DFT results

We ran PET-OMat-S (machine-learned potential) on IrFe2OsTa4 (space group R-3m) and found that its c44 is 46.69 GPa.